Calculated properties

- HfZrMo4O16 in Pm, +1.6% biaxial strain in the (001) plane, other dimensions held: r²SCAN mean distance to the nearest neighbour 1.787 Å, shortest distance from Mo to its first shell of neighbours 1.693 Å, longest distance from Mo to its first shell of neighbours 1.814 Å
- Nb2V2B3 in No. 12, keeping the Nb2V2C3 lattice: r²SCAN mean distance to the nearest neighbour 2.071 Å, mean distance from the B site to its 6 nearest neighbours 2.153 Å
- Hf2CoPd3Ge3 in Amm2, on the lattice of Ti2CoPd3Ge3: GGA-PBEsol mean distance to the nearest neighbour 2.512 Å, mean distance from the Hf site to its 11 nearest neighbours 2.838 Å
- Tl2PbSe3 in No. 2, keeping the Tl2GeSe3 lattice: GGA-PBEsol mean distance to the nearest neighbour 2.734 Å, mean distance from the Pb site to its 4 nearest neighbours 2.936 Å